DFT (r2SCAN) run on a Ga dangling bond (backed by three N) near the interface of Al2SiO5 on GaN(0001), 0.9 Å into the GaN from interface 1, the Ga face, (0001), of GaN against Al2SiO5, total charge 0, reaction: Ga-H + H′2 → Ga-H′ + HH′ (remark: one path at one site in one model; not checked against measurements) finished: EIS − [E(neutral passivated site) + E(H₂, gas)] = 0.98 eV, transition-state energy relative to the isolated neutral passivated site and gas-phase H₂ = 1.91 eV, ΔE of the final state (reference: passivated site alone at q = 0 and free H₂) = 1.25 eV
HISS run on two-Al-backed O dangling-bond trap near the amorphous Al₂O₃/single-layer MoS₂ interface, 1.7 Å into the amorphous Al2O3 from interface 1, total charge 0, reaction: O-H + H′2 → O-H′ + HH′ (remark: one path at one site in one model; an end point may not be fully relaxed; the path dips below its start; not checked against measurements) finished: EIS − [E(neutral passivated site) + E(H₂, gas)] = 0.25 eV
hybrid DFT (HSE06) run on an In dangling bond (backed by two P and one O) near the interface of Al2O3 on In-terminated InP(001), 0.4 Å into the InP from interface 2, the lower cation-terminated (001) face of InP against Al2O3, total charge 0, reaction: In-H + H′2 → In-H′ + HH′ (remark: one path at one site in one model; not checked against measurements) finished: EIS − [E(neutral passivated site) + E(H₂, gas)] = 0.15 eV, transition-state energy relative to the isolated neutral passivated site and gas-phase H₂ = 0.84 eV
RPBE run on Ge dangling bond with mixed back-bonding (two Si, one Ge) near SiO₂-covered relaxed Si₀.₅Ge₀.₅(001), 0.5 Å into the Si0.5Ge0.5 from interface 2, total charge 0, reaction: Ge-H + H′2 → Ge-H′ + HH′ (remark: one path at one site in one model; the same calculation in HSE06 missed its lab check) finished: EIS − [E(neutral passivated site) + E(H₂, gas)] = 0.61 eV, transition-state energy relative to the isolated neutral passivated site and gas-phase H₂ = 2.53 eV, ΔE of the final state (reference: passivated site alone at q = 0 and free H₂) = 0.61 eV
r2SCAN+rVV10 run on Si_2O≡Si dangling bond near the Si(001)/HfO₂ interface, 0.4 Å into the Si from interface 1, the upper (001) face of Si against HfO2, total charge 0, reaction: Si-H + H′2 → Si-H′ + HH′ (remark: one path at one site in one model; the same calculation in HSE06 missed its lab check) finished: EIS − [E(neutral passivated site) + E(H₂, gas)] = 0.10 eV, transition-state energy relative to the isolated neutral passivated site and gas-phase H₂ = 2.15 eV